We ran HSE06-D3(BJ) on r2SCAN+rVV10 geometries on one sulfur atom on free-standing monolayer hexagonal BN with a B monovacancy whose 3 surrounding atoms are replaced by O (where it lands) and found that its computed occupied–unoccupied gap at the Brillouin-zone centre (71-atom periodic sheet) is 4.51 eV.